Calculated properties

Task: estimate the HSE06 on r2SCAN geometries result for a Ga atom (bonded to 4 O; 2.49 Å from the defect) at interstitial H (charge -1; as a hydroxyl; nearest metals Ga at 2.5 Å, Zn at 2.5 Å, In at 2.6 Å, In at 2.6 Å and Zn at 3.3 Å) in a-InGaZnO₄ model prepared by cooling at 3 K/ps (remark: such values missed their lab check; a learned potential made the glass; it may ionize in a larger cell; metals trap two of the electrons, and in HSE06 such forms are almost never as stable as charge +1).
Answer: ⁷¹Ga NMR quadrupolar coupling parameter C_Q -7.2 MHz

Q: What does HSE06 on r2SCAN geometries give for a Ga atom (bonded to 4 O; to 5 O without the defect; 2.34 Å from the defect) at an O vacancy holding two H (charge +2; as one H on metal and a hydroxyl; the missing O was bonded to 1 In and 2 Ga; nearest metals Ga at 1.6 Å, In at 2.1 Å, Ga at 2.7 Å, Ga at 3.0 Å and In at 3.2 Å) in amorphous indium-gallium oxide (1:1 In:Ga) (remark: such values missed their lab check; a learned potential made the glass)?
A: The ⁷¹Ga NMR quadrupolar coupling parameter C_Q is 21.6 MHz.

Q: What does LAK on r2SCAN geometries give for a Ga atom (bonded to 4 O; 3.60 Å from the defect) at interstitial H (charge -1; as H on metal; nearest metals Zn at 1.6 Å, In at 2.2 Å, Ga at 2.2 Å, Ga at 3.3 Å and Zn at 3.6 Å) in a-InGaZnO (In:Ga:Zn = 1:2:1) (remark: such values missed their lab check; a learned potential made the glass; usually not the lowest form at this charge; includes a lasting rearrangement of the glass)?
A: The ⁷¹Ga NMR quadrupolar coupling parameter C_Q is -17.9 MHz.

Q: What does r2SCAN give for a Ga atom (bonded to 4 O; 2.39 Å from the defect) at interstitial H (charge +1; as a hydroxyl; nearest metals Ga at 2.4 Å, Ga at 2.5 Å, Ga at 2.7 Å, Ga at 3.1 Å and Ga at 3.3 Å) in Ga₂O₃ (amorphous) (remark: such values missed their lab check; a learned potential made the glass; includes a lasting rearrangement of the glass)?
A: The ⁷¹Ga NMR quadrupolar coupling parameter C_Q is 31.8 MHz and the EFG tensor asymmetry is 0.62.

Task: estimate the LAK on r2SCAN geometries result for a Ga atom (bonded to 4 O; 3.00 Å from the defect) at interstitial H (charge -1; as H on metal; nearest metals In at 1.8 Å, In at 2.0 Å, In at 2.9 Å, In at 3.0 Å and Ga at 3.0 Å) in a-InGaZnO (In:Ga:Zn = 4:1:1) (remark: such values missed their lab check; a learned potential made the glass; usually not the lowest form at this charge).
Answer: ⁷¹Ga NMR quadrupolar coupling parameter C_Q 16.8 MHz

Q: What does LAK on r2SCAN geometries give for a Ga atom (bonded to 5 O; 2.67 Å from the defect) at an O vacancy holding two H (charge 0; as two H on metals; the missing O was bonded to 1 In and 3 Ga; nearest metals Ga at 2.1 Å, Ga at 2.1 Å, In at 2.3 Å, Ga at 2.8 Å and In at 3.5 Å) in amorphous indium-gallium oxide (1:5 In:Ga) (remark: such values missed their lab check; a learned potential made the glass)?
A: The ⁷¹Ga NMR quadrupolar coupling parameter C_Q is -22.1 MHz.

Task: estimate the HSE06 on r2SCAN geometries result for a Ga atom (neighbours O at 1.85, 1.91 and 1.91 Å; H at 1.60 Å; nearest metal Zn at 2.84 Å; 1.6 Å from the defect) at an O vacancy holding one H (charge +1; as H on metal; the missing O was bonded to 1 Ga and 3 Zn; nearest metals Ga at 1.7 Å, Zn at 2.1 Å, Zn at 2.4 Å, Zn at 2.8 Å and Zn at 3.3 Å) in a-InGaZnO (In:Ga:Zn = 1:3:6) (remark: such values missed their lab check; a learned potential made the glass).
Answer: ⁷¹Ga NMR quadrupolar coupling parameter C_Q -11.7 MHz and EFG tensor asymmetry 0.38

Q: What does r2SCAN give for a Ga atom (bonded to 5 O at 1.86 to 2.06 Å) in amorphous In-Ga-Zn oxide (In:Ga:Zn = 3:1:2) (defect-free, quenched sample 3) (remark: such values missed their lab check; a learned potential made the glass)?
A: The ⁷¹Ga NMR quadrupolar coupling parameter C_Q is -17.4 MHz and the EFG tensor asymmetry is 0.60.

Q: What does r2SCAN give for a Ga atom (bonded to 5 O; 1.96 Å from the defect) at an O vacancy (charge +2; the missing O was bonded to 2 Ga and 1 Zn; nearest metals Ga at 2.0 Å, Zn at 2.4 Å, Ga at 2.9 Å, Ga at 3.0 Å and Ga at 3.1 Å) in amorphous gallium-zinc oxide (5:1 Ga:Zn) (remark: such values missed their lab check; a learned potential made the glass; includes a lasting rearrangement of the glass)?
A: The ⁷¹Ga NMR quadrupolar coupling parameter C_Q is -14.0 MHz and the EFG tensor asymmetry is 0.79.

Q: What does LAK on r2SCAN geometries give for a Ga atom (bonded to 4 O at 1.80 to 1.88 Å) in a-InGaZnO (In:Ga:Zn = 2:2:1) (defect-free, quenched sample 8) (remark: such values missed their lab check; a learned potential made the glass)?
A: The ⁷¹Ga NMR quadrupolar coupling parameter C_Q is -16.6 MHz.

Task: estimate the r2SCAN result for a Ga atom (neighbours O at 1.88, 1.92, 1.93 and 2.32 Å; H at 1.53 Å; nearest metal Ga at 3.08 Å; 1.53 Å from the defect) at an O vacancy holding one H (charge -1; as H on metal; the missing O was bonded to 1 In and 2 Ga; nearest metals Ga at 1.7 Å, In at 1.8 Å, Ga at 2.3 Å, Ga at 3.2 Å and Ga at 3.3 Å) in a-InGaZnO (In:Ga:Zn = 1:4:1) (remark: such values missed their lab check; a learned potential made the glass; metals trap two of the electrons, and in HSE06 such forms are almost never as stable as charge +1).
Answer: ⁷¹Ga NMR quadrupolar coupling parameter C_Q -25.4 MHz and EFG tensor asymmetry 0.74

Q: What does HSE06 on r2SCAN geometries give for a Ga atom (bonded to 4 O; 3.33 Å from the defect) at interstitial H (charge +1; as a hydroxyl; nearest metals Zn at 2.5 Å, In at 2.6 Å, In at 2.9 Å, In at 3.1 Å and Ga at 3.2 Å) in amorphous In-Ga-Zn oxide (In:Ga:Zn = 4:2:3) (remark: such values missed their lab check; a learned potential made the glass)?
A: The ⁷¹Ga NMR quadrupolar coupling parameter C_Q is 17.5 MHz.

Task: estimate the r2SCAN result for a Ga atom (bonded to 4 O; 3.41 Å from the defect) at an O vacancy (charge 0; the missing O was bonded to 2 In and 2 Zn; nearest metals Zn at 1.6 Å, Zn at 1.9 Å, In at 2.1 Å, In at 2.5 Å and Ga at 3.4 Å) in a-InGaZnO (In:Ga:Zn = 2:1:1) (remark: such values missed their lab check; a learned potential made the glass).
Answer: ⁷¹Ga NMR quadrupolar coupling parameter C_Q -16.0 MHz and EFG tensor asymmetry 0.86